First-principles data

Task: estimate the harmonic transition-state theory on RPBE//rev-vdW-DF2 result for the reaction SiCl2N(CH3)2* → N(CH3)2* + SiCl2* on Si/Ti-terminated C54-TiSi2(131) (axes a < b < c).
Answer: log10 k_fwd (s⁻¹) at 200 °C 3.6, log10 k_fwd (s⁻¹) at 300 °C 5.3, log10 k_fwd (s⁻¹) at 400 °C 6.5 and log10(k_rev/s⁻¹) at 300 °C, per site at unit coverages -2.2

Q: What does HSE06-D3(BJ)//r2SCAN+rVV10 give for the reaction Ru(tmm)(CO)3 → Ru(tmm)(CO)2* + CO (Ru(tmm)(CO)3 = tricarbonyl(trimethylenemethane)ruthenium) at a full inhibitor layer of acetylacetone (enol) (bound by Hacac + OH* → C5H7O2* + H2O; 2.8 per nm²) on OH-covered Cu2O(100) (5.6 bridging OH per nm²), a model for native Cu oxide (supercell area of 1.43 nm²) (remark: not checked against measurements; a higher saddle may lie on the way; from a constrained structure, not a true saddle; the constraint may raise the top)?
A: The E_TS − E(separated reactants) is 2.83 eV, the activation barrier relative to the adsorbed state is 3.28 eV and the transition-state destabilization by the inhibitor (positive if raised), inhibited minus uninhibited surface at their respective best sites is 1.81 eV.

Q: What does HSE06 ΔSCF give for an Al atom (bonded to 4 O at 1.72 to 1.81 Å; 5.8 Å into the amorphous Al2O3 from the interface) in a stack of Al2O3 film on the Ga-terminated GaSb(001) substrate (remark: atoms' shifts narrowly missed their lab check; one small model of the interface; the frozen core made Al's shifts 12% off in test molecules)?
A: The Al 2p CLS vs. mean BE inside a-Al2O3 is -0.07 eV.

Task: estimate the PBE0-D3(BJ)//ωB97X-D3(BJ) result for the gas-phase ligand exchange NiCp2 + AlH3 → NiHCp + AlH2Cp (remark: not checked against measurements).
Answer: H(TS) − H(separated reactants) at 298 K for triplet step 1 of 2 -8.1 kJ/mol

Q: What does DFT-HSE06 give for an interstitial Cl atom in orthorhombic germanium selenide (remark: the guest may have taken a host atom's site; this charge state isn't settled)?
A: The closest chlorine–germanium distance, charge state +3 is 2.46 angstrom, the closest chlorine–germanium distance, charge state +1 is 2.44 angstrom and the closest chlorine–germanium distance, charge state 0 is 2.41 angstrom.

Task: estimate the RPA@PBEsol//r2SCAN+rVV10 result for BCl3 adsorbed on amorphous HfO2 with 6.7 OH per nm² (coverage 0.84 per nm², intact) (remark: not checked against measurements; one small patch, and a learned potential made the glass; a bond of the surface opens).
Answer: electronic adsorption energy ΔE_ads, exothermic negative -1.98 eV

Q: What does r2SCAN+rVV10//rev-vdW-DF2 give for the reaction CH3CH(CH3)NC(CH2)NC(CH3)CH3* → CH3CH(CH2)NC(CH2)NC(CH3)CH3* + H* on Ni/Si-terminated NiSi(111) (remark: not checked against measurements; the surface itself rearranges)?
A: The reaction energy with each species adsorbed separately is -1.00 eV.

Q: What does LAK on r2SCAN geometries give for an In atom (bonded to 5 O; 3.24 Å from the defect) at interstitial H (charge -1; as a hydroxyl; nearest metals In at 2.7 Å, In at 2.7 Å, In at 2.8 Å, In at 3.0 Å and In at 3.1 Å) in amorphous In2O3 (a-In2O3) (remark: such values missed their lab check, which had only other elements; a learned potential made the glass; it may ionize in a larger cell; metals trap two of the electrons, and in HSE06 such forms are almost never as stable as charge +1)?
A: The ¹¹⁵In nuclear quadrupole coupling constant (C_Q) is 235 MHz.

Task: estimate the DFT (LDA) result for lead-doped HfO2 in the polar Pca2_1 phase, Pb on 9.38% of cation sites with compensating V_O on 4.69% of O sites (stress-free cell, one SQS of composition Hf29Pb3O61, uniform +P to -P reversal, polar ↔ spacer layers) (remark: the same calculation in r2SCAN+rVV10 missed its lab check; real films switch at far lower fields).
Answer: E_c (intrinsic, max. path slope, forward) 9.1 MV/cm and E_c,int from the path's maximum slope, backward direction 4.1 MV/cm

Q: What does r2SCAN on r2SCAN+rVV10 geometries give for one CO2 molecule in a-SiC:H with 42 at.% H (modeled as Si40C44H60) (at the minimum-energy site of one simulation cell, centre 2.15 Å from the closest atom of the guest-free glass, closest contact O···H = 2.11 Å) (remark: not checked against measurements; the glass is a bond-switching model; for the intact gas, which may also react with the glass)?
A: The solution energy E_sol (gas-phase reference, negative = bound) is 0.48 eV.

Q: What does PBEsol ΔSCF on r2SCAN+rVV10 geometries give for a Si atom (in C3H9Si; bonded to 3 C, and to 3 W of the surface) of reacted SiMe3Cl (split into C3H9Si (on W) and Cl (on W)) on bare W(110) (coverage 0.88 per nm²) (remark: its lab check passed, but had no case like this; other products may be lower)?
A: The Si 2p3/2 XPS peak position on a Fermi-referenced binding-energy scale calibrated with one measured line is 99.95 eV.

Task: estimate the RPBE on rescaled r2SCAN geometries result for a free-standing 0.99 nm diameter [111] nanowire of Nb [Im-3m] (12 atoms per repeat) (remark: not checked against measurements; the relaxation wasn't fully converged).
Answer: energy per atom relative to the bulk crystal at 0 K 0.962 eV/atom and excess energy normalized by the nominal surface area at 0 K 2.05 J m-2

Task: estimate the r2SCAN with HSE06 band edges result for Si-site Co in 3C-silicon carbide (remark: less sure for a partly filled d or f shell; this method missed its lab check).
Answer: (0/+) charge transition level above the VBM 1.41 eV, donor ionization energy (0/+) 0.81 eV, acceptor ionization energy (-/0) 1.83 eV and (-/0) charge transition level below the CBM 0.39 eV

Q: What does ωB97M-V//ωB97X-D3(BJ) give for gaseous Ir(N2)⁻ (anion of: (dinitrogen)iridium) (remark: a ground state's spin is unsure)?
A: The ground-state spin multiplicity (2S + 1) is 1.

Q: What does DFT-r2SCAN give for vacancy-trapped nitrogen in copper [Fm-3m] (equilibrated vacancies, P_N2 = 1 bar, provided no compound phase forms) (remark: not checked against measurements)?
A: The log₁₀ solubility of N (N/host atomic ratio) at 100 °C is -40.8, the log₁₀ solubility of N (N/host atomic ratio) at 400 °C is -24.2 and the log₁₀ solubility of N (N/host atomic ratio) at 800 °C is -16.4.

Task: estimate the DFT-r2SCAN result for Mg_Zn at the (111) CTB in zinc telluride [F-43m] (ortho-twin, in the 0 charge state).
Answer: magnesium Bader net charge at the nearest site to the fault plane 1.60 e, nearest-neighbour distance of Mg at the site closest to the fault plane 2.759 angstrom, Q_Bader(Mg), far from the fault 1.60 e, shortest interatomic distance to Mg at a site far from the fault 2.757 angstrom and defect relaxation volume away from the fault, in the bulk-like region 10.0 Å³

Q: What does HSE06 on r2SCAN geometries give for a Zn atom (bonded to 4 O; 2.32 Å from the defect) at interstitial H (charge +1; as a hydroxyl; nearest metals Zn at 2.3 Å, Zn at 2.4 Å, In at 2.4 Å, Zn at 2.4 Å and In at 2.8 Å) in a-InZnO (In:Zn = 1:2) (remark: such values missed their lab check; a learned potential made the glass; the sign means little, as η is near 1)?
A: The ⁶⁷Zn quadrupolar coupling constant C_Q is 10.7 MHz.

Q: What does DFT-r2SCAN give for Sn-site Nb in tetragonal rutile tin dioxide (q = +1) (remark: such values missed their lab check)?
A: The oxygen 1s initial-state chemical shift in binding energy, referenced to the perfect lattice and averaged over the 2 atoms in the lower-valued of 2 distinct sets lying 2.0 Å from the centre of the defect is 0.59 eV, the initial-state O 1s core-level binding energy shift relative to the pristine crystal, averaged over 4 atoms at 2.0 Å from the defect center (higher value of 2 inequivalent site types at that distance) is 0.68 eV and the initial-state O 1s BE shift vs. the perfect crystal (avg. of 4 atoms, 3.6 Å from defect center) is 0.30 eV.

Q: What does r2SCAN+rVV10 give for the reaction N-H* + HfCl4 → N-HfCl3* + HCl at a full inhibitor layer of acetic acid (bound by AcOH + NH2* → C2H3O2* + NH3; 4.3 per nm²), less one molecule per cell, on amorphous Si3N4 with 4.3 NH2 and 4.3 NH per nm² (1.16 nm² cell) (remark: not checked against measurements; its edge-sharing tetrahedra may be unusually reactive; one patch of a glass that a learned potential made; the slab has a lower form)?
A: The E_TS − E(separated reactants) is -0.54 eV, the activation barrier relative to the adsorbed state is 1.58 eV, the transition-state destabilization by the inhibitor (positive if raised), inhibited minus uninhibited surface at their respective best sites is 0.75 eV, the E(adsorbed products) − E(separated reactants) is -0.70 eV and the energy of the separated products relative to the separated reactants is -0.60 eV.

Q: What does PBE0-D3(BJ)//ωB97X-D3(BJ) give for the appearance of F⁺ from gaseous AlFI under electron impact (co-products: AlI + 2 e⁻) (remark: not checked against measurements)?
A: The thermochemical threshold at 0 K is 22.10 eV.

Q: What does rev-vdW-DF2 give for surface-bound SiH3 on the (111) facet of molybdenum (A = 1.2 nm²) (remark: lies above a mixture of thinner and denser layers in rev-vdW-DF2)?
A: The Φ(θ = 1.7 nm⁻²) is 4.39 eV, the adsorbate Bader charge, averaged over the adlayer, at 1.7 adsorbates/nm² is -0.65 e, the Φ(θ = 2.5 nm⁻²) is 4.40 eV, the adsorbate Bader charge, averaged over the adlayer, at 2.5 adsorbates/nm² is -0.64 e, the Φ(θ = 3.3 nm⁻²) is 4.36 eV and the adsorbate Bader charge, averaged over the adlayer, at 3.3 adsorbates/nm² is -0.62 e.

Q: What does optB88-vdW//rev-vdW-DF2 give for SiH2SiH2* → 2 SiH2* on Co/Si-terminated CoSi(100) (remark: the same calculation in rev-vdW-DF2 missed its lab check; the saddle has no imaginary mode on a rigid slab)?
A: The activation energy (E_a) relative to the adsorbed reactant state is 0.58 eV.

Q: What does rev-vdW-DF2 give for Al(CH3)2Br adsorbed on Al3Sc(111) exposing both Al and Sc atoms (remark: this method missed its lab check; some starts fell apart, so it may be short-lived)?
A: The adsorbate binding energy (negative = attractive) is -1.47 eV and the E_f (vs. Al(s), HBr(g), CH4(g), H2(g)) is -1.32 eV.

Task: estimate the rev-vdW-DF2 on r2SCAN+rVV10 geometries result for single Ga atom on free-standing ML 1T-HfS2 with a top-bottom S vacancy pair at the shortest possible separation (remark: not checked against measurements; may not be converged; assumes that the spin changes freely).
Answer: ΔE‡ for passage through the sheet, relative to the landing site 0.60 eV

Task: estimate the binary-encounter-Bethe (BEB) theory on Hartree-Fock orbitals with an ωB97M-V threshold result for gaseous SiS2 (name: silicon disulfide) (remark: not checked against measurements).
Answer: total electron-impact ionization cross section Q_ion(100 eV) 9.27 Å², total electron-impact ionization cross section Q_ion(200 eV) 6.83 Å², total electron-impact ionization cross section Q_ion(500 eV) 3.77 Å² and total electron-impact ionization cross section Q_ion(1000 eV) 2.23 Å²

Q: What does LAK on r2SCAN geometries give for a Ga atom (neighbours O at 1.85, 1.88 and 1.90 Å; nearest metal In at 3.06 Å; 2.57 Å from the defect) with the most spin in its sphere at an O vacancy holding one H (charge 0; as H on metal; the missing O was bonded to 2 In, 1 Ga and 1 Zn; nearest metals In at 1.9 Å, Zn at 2.0 Å, Ga at 2.6 Å, In at 2.6 Å and Zn at 3.0 Å) in amorphous In-Ga-Zn oxide (In:Ga:Zn = 1:3:6) (remark: not checked against measurements; a learned potential made the glass; the isotropic part lacks core polarization; this form is never the stable one in HSE06)?
A: The Ga-69 isotropic HFCC is 2738 MHz, the smallest-magnitude principal value of the ⁶⁹Ga hyperfine tensor is 2658 MHz, the intermediate-magnitude principal value of the ⁶⁹Ga hyperfine tensor is 2661 MHz and the ⁶⁹Ga HFC tensor principal value of greatest magnitude is 2895 MHz.

Q: What does HSE06 on r2SCAN geometries give for the Frank partial of interstitial type in CdTe [F-43m] (Burgers vector 1/3⟨111⟩, line along ⟨110⟩, fault plane (111), lowest core structure found, dipole array with cores 24 Å apart) (remark: this method missed its lab check)?
A: The energy of the highest occupied state above the bulk valence band maximum, taken over both cores, for a bulk band gap of 1.52 eV is 0.32 eV and the lowest empty electronic level of the two cores, referenced to the bulk E_v (E_g,bulk = 1.52 eV) is 1.49 eV.

Q: What does r2SCAN+rVV10 give for one Cu atom adsorbed on the Ta-terminated side of a clean θ-TaN(0001) slab (before reaction with the surface) (remark: this method missed its lab check; the program warned about an electronic state; the slab's magnetism may be an artefact)?
A: The energy gain on adsorption of an isolated atom, E(slab) + E(free atom) − E(adatom/slab) is 4.17 eV.

Q: What does PBEsol + Boltzmann transport with a constant mean free path give for SrAu2 [Imma] (r2SCAN structure, axes a < b < c) (remark: not checked against measurements)?
A: The three-axis-averaged transverse orbital Δρ/ρ(0) at Bℓ = 100 T nm (ℓ the mean free path) is 2.1 %, the three-axis-averaged transverse orbital Δρ/ρ(0) at Bℓ = 1000 T nm (ℓ the mean free path) is 48 %, the orbital Δρ_∥/ρ_0 averaged over three axes at Bℓ = 100 T·nm is 0.98 % and the orbital Δρ_∥/ρ_0 averaged over three axes at Bℓ = 1000 T·nm is 16 %.

Q: What does RPBE//rev-vdW-DF2 give for the reaction C5H6* → C5H5* + H* on the Ru(10-11) surface?
A: The activation energy (E_a) relative to the adsorbed reactant state is 0.33 eV and the transition-state energy referenced to the vapor-phase reactant is -0.74 eV.

Task: estimate the r2SCAN+rVV10 result for tricarbonyl(trimethylenemethane)ruthenium adsorbed on a full inhibitor layer of pyridine (bound by pyridine + H* → C5H6N*; 1.4 per nm²) on a-TiO2 with a surface OH coverage of 4.1 per nm² (supercell area of 1.46 nm²) (remark: one patch of a glass that a learned potential made; the reference layer relaxed to a lower form).
Answer: shortest hydrogen–oxygen distance, from the molecule to the surface 2.42 angstrom, precursor Ru height above the top non-hydrogen atom of the undisturbed layer 0.8 angstrom and Bader charge of the adsorbate -0.01 e

Task: estimate the ωB97M-V//r2SCAN+rVV10 result for SiHMe3 adsorbed on AlN(0001), with NH2 on three in four of the top Al atoms and NH3 on the rest (molecularly adsorbed at 1.00 per nm²) (remark: not checked against measurements; the slab has an unscreened polarization field).
Answer: electronic adsorption energy ΔE_ads, exothermic negative -0.41 eV